DFT results

compound, space group, case, theory, remark, result
amorphous 3:1:2 indium-gallium-zinc oxide, -, nearest metal to an H on metal at an O vacancy holding one H (charge +1), HSE06 ΔSCF on r²SCAN geometries, not checked against measurements; a learned potential made the glass; some sites aren't minima in HSE06; some sites include a lasting rearrangement of the glass, "In 3d XPS BE shift variability between sites where the probed atom is In (1 SD, n = 9) 0.21 eV"
"AlN(101̄0) with Al-OH and N-H surface groups, one on each top Al and N atom", -, "reaction O-H* + HfCl4 → O-HfCl3* + HCl (first ligand exchange), surface cell area 0.93 nm²", r²SCAN+rVV10, not checked against measurements; other bonds change too, ΔE_rxn from the separated reactants to the separated products -1.10 eV
WO₃, No. 14, C interstitial, DFT-HSE06, this charge state isn't settled, "shortest C–O bond length, q = +4 1.26 angstrom; shortest C–O bond length, q = +3 1.26 angstrom"
α-AlF3(11-20), -, "reaction AlCl2* + F* + HCl(g) → AlCl3* + HF(g) at a top Al atom (originally bonded to 5 F), 1.39 nm² cell", r²SCAN+rVV10, not checked against measurements; a state may be metastable, reaction energy of ligand uptake 1.03 eV
"the aqueous cleavage of the Si-H bond of Si-H at a corner of a ten-atom cage cut from silicon and capped with H, as on a (111) face (a cluster model of silicon) by HF", -, "3 further explicit waters, etchant at 1 mol/L, direct path with no adduct", ωB97M-V/SMD//B3LYP-D4, this method missed its lab check, Δ‡G at 25 °C (greatest increase from the reactants or any preceding local minimum) 127.8 kJ mol⁻¹; log10 of the per-bond transition state theory rate in s⁻¹ at 25 °C in 1 M etchant -9.6; log_10 of the per-bond second-order Eyring rate constant (M⁻¹ s⁻¹) at 25 °C in the dilute limit -9.6
gas-phase reaction Ta(SiH3)F4 → Ta(SiH3)F3 + F, -, -, a collision-limit estimate on r²SCAN-D4//PBE0-D3(BJ), not checked against measurements, common logarithm of an upper bound on the high-pressure-limit rate constant in s⁻¹ at 200 °C -46.4; common logarithm of an upper bound on the high-pressure-limit rate constant in s⁻¹ at 300 °C -35.2; common logarithm of an upper bound on the high-pressure-limit rate constant in s⁻¹ at 400 °C -27.3
In3AlAs4, P-43m, "Ru on Al's site, an ordered alloy", DFT-HSE06, -, "shortest Ru–As bond length, q = 0 2.39 angstrom; off-centre displacement of the Ru atom at charge 0 0.11 angstrom"
aqueous cleavage of the Si-H bond of Si(BH3⁻)(SiH3)(OH)-H (a cluster model of silicon with boron) by water, -, "+3 explicit H2O, pure H2O, direct, no adduct", LC-ωPBE-D3(BJ)/SMD//B3LYP-D4, this method missed its lab check; the change with temperature is unreliable, log10(k_Eyring/s⁻¹) per bond at 80 °C in pure water -10.5; log10(k_Eyring/s⁻¹) per bond at 160 °C in pure water -7.8
wet-etch step in which HF and H₃O⁺ in water jointly break the Y-O bond of the Y₂O₃ cluster model YCl₂(H₂O)-OY(OH)₂(H₂O), -, "1 M pre-complexed etchant, +3 explicit H2O, new metal-ligand bond forms first", ωB97M-V/SMD//B3LYP-D4, "this method missed its lab check; the metal has fewer neighbors than in many solids, so may react far more easily than its film; the metal may hold too few waters; ωB97M-V's barriers on metals are below measured ones; forms with a further bridge, which can be much lower, were left out", Δ‡G at 25 °C (greatest increase from the reactants or any preceding local minimum) 61.0 kJ mol⁻¹; log10 of the per-bond transition state theory rate in s⁻¹ at 25 °C with 1 M preformed etchant complex 2.1
"O atom transfer from adsorbed RuO₂ to the Al-terminated RuAl(100) surface, leaving RuO*", -, -, optB88-vdW//rev-vdW-DF2, this method puts whole depositions too far uphill, reaction energy for separately adsorbed reactants and products -0.05 eV
a free-standing (111) film of 5 cation layers cut from monoclinic (P21/c) ZrO2, -, with 2 H2O taken up on each face per 49 Å² cell, PBEsol on r²SCAN+rVV10 geometries, not checked against measurements; sensitive to the arrangement of H, absolute difference in E_vac between the top and bottom surfaces 0.00 eV
amorphous In-Ga-Zn oxide (In:Ga:Zn = 1:1:4), -, "O atom (bonded to 1 Ga and 2 Zn; to 1 Ga and 3 Zn without the defect; 2.65 Å from the defect) at an O vacancy holding one H (charge -1; as H on metal; the missing O was bonded to 1 In, 1 Ga and 2 Zn; nearest metals Zn at 1.6 Å, In at 1.6 Å, Zn at 2.1 Å, Zn at 2.4 Å and Ga at 2.9 Å)", HSE06 on r²SCAN geometries, "such values missed their lab check; a learned potential made the glass; it may ionize in a larger cell; metals trap two of the electrons, and in HSE06 such forms are almost never as stable as charge +1", electric quadrupole coupling constant C_Q of the O-17 nucleus -2.81 MHz
beta-Si3N4, P63/m, "interstitial Rh, in its lowest form at each charge", DFT-r2SCAN, the supercell may bias an open shell's anisotropy; not checked against measurements, "linear strain dependence of the formation energy under in-plane biaxial tension on (001), defect charge +1, Fermi level pinned at the valence band edge -80 meV/%; strain derivative of the defect formation energy under uniaxial tension along [100], charge state +1, Fermi level at the VBM -23 meV/%"
CuAl2, I4/mcm, "free-standing 0.99 nm thick (110) film, 9 atomic layers, both faces Al-terminated and cut 1.35 Å above the next Al layer, with 4.9 H atoms/nm² adsorbed in an ordered layer on the top face", DFT-r2SCAN, -, separation of atomic planes 1 and 2 from the top after relaxation 1.420 angstrom; separation of atomic planes 2 and 3 from the top after relaxation 0.682 angstrom; separation of atomic planes 3 and 4 from the top after relaxation 0.821 angstrom
fluorosilicate glass (SiOF) with 7% F (modelled as Si36F8O68), -, "reaction Si-O + HF → Si-F + H-O of one molecule with one Si-O bond, at one 1.63 Å bond picked for a low transition state, with the attacked Si bonded to 4 O, and the leaving O to 2 Si at an angle of 132° to the bond", PBE0-D3(BJ) on r²SCAN+rVV10 geometries, the same calculation in r2SCAN+rVV10 missed its lab check on reaction energies; the glass is a bond-switching model, "ΔrE relative to the infinitely separated molecule and glass, negative if exoergic 0.20 eV"
"Mo₂N(001) slab (β phase, Mo/N termination) with Mo(HF)(NH)F₄ adsorbed", -, -, rev-vdW-DF2, "this method missed its lab check; a bond is so stretched that an adsorbate may be little more than its pieces; some starts fell apart, so it may be short-lived", "formation energy ΔEf with respect to solid molybdenum and gaseous HF, NH₃ and H₂ -4.30 eV"
4H-SiC, P63mc, "Si on C's site next to a vacancy of C, 4H polytype, charge +2, on the C site with 4 Si at 1.89 Å, atom: Si with 4 Si at 2.15 to 2.20 Å, part of the defect", r²SCAN ΔSCF, such values missed their lab check; the frozen core may make Si's shifts 10 to 20% too large, Si 2p BE shift referenced to the mean over Si sites in the pristine host -2.07 eV; initial-state contribution to the Si 2p core-level shift relative to the average over Si sites in the perfect crystal -1.65 eV; final-state contribution to the Si 2p core-level shift relative to the average over Si sites in the perfect crystal -0.42 eV
SiI₂CH₃* decomposition to CH₃* + SiI₂* on an Si-terminated PtSi(011) slab with axes labelled so that b < a < c, -, -, r²SCAN+rVV10//rev-vdW-DF2, the same calculation in rev-vdW-DF2 missed its lab check, energy barrier for the surface reaction from the adsorbed initial state 1.36 eV
Si, No. 227, "interstitial Cr at the perfect screw dislocation, Burgers vector 1/2⟨110⟩, line along ⟨110⟩, core structure: glide set, reconstructed with a double period, one defect per 15.4 Å of line", HSE06 on r²SCAN geometries, not checked against measurements, "equilibrium charge state q at the dislocation core for EF = E_VBM + Eg/2 1 e; stable q (bulk site, EF − EV = Eg/2) 1 e; core-site defect level (+1/0) above bulk Ev 0.71 eV"
Al(CH₃)Cl₂ adsorbed on the Mo(321) surface, -, -, rev-vdW-DF2, "this method missed its lab check; some starts fell apart, so it may be short-lived", "adsorbate binding energy (negative = attractive) -3.12 eV; formation energy ΔEf with respect to solid aluminum and gaseous CH₄, HCl and H₂ -4.65 eV"
"H atom transfer from adsorbed CH₃NH₂ to the Si-terminated Mo₃Si(110) surface, leaving CH₂NH₂*", -, -, harmonic transition-state theory on r²SCAN+rVV10//rev-vdW-DF2, the same calculation in rev-vdW-DF2 missed its lab check on barriers, "log10(k1/s⁻¹), forward step, T = 200 °C -2.5; log10(k1/s⁻¹), forward step, T = 300 °C 0.1; log10(k1/s⁻¹), forward step, T = 400 °C 2.0; log10 of the reverse rate constant in s⁻¹ at 300 °C, per site at unit coverages 3.1; log10 of the reactive sticking probability at 300 °C -5.7"
Al diffusion along the coincidence interface of Cu(111) with N-terminated WC-type TaN(0001), -, "commensurate 4:3 interface supercell, rotated 30°, TaN strained -0.6%/-0.6%", RPBE, the same calculation in r2SCAN missed its lab check; an idealized interface, "relative energy of substitutional Al, referenced to the most stable Al state there 0.00 eV; ΔE(Al_Cu–V_Cu) vs. the lowest-energy Al configuration there 0.07 eV"
pair of neutral Nb and Tc atoms in vacuum, -, "lowest-energy state found, with respect to the isolated atoms", scalar-relativistic MP2, "not checked against measurements; less sure, as one determinant describes the pair poorly", E_int at R = 1.1 Å 101.2 eV; E_int at R = 1.2 Å 56.66 eV; E_int at R = 1.3 Å 29.28 eV; E_int at R = 2 Å -3.798 eV
"La–La pair (neutral atoms, isolated)", -, lowest of the calculated electronic states, scalar-relativistic r²SCAN, -, HOMO energy at 1.4 Å -3.46 eV; HOMO energy at 1.5 Å -3.72 eV; HOMO energy at 1.6 Å -3.56 eV; HOMO energy at 1.8 Å -2.78 eV; HOMO energy at 2 Å -2.39 eV; HOMO energy at 2.2 Å -2.47 eV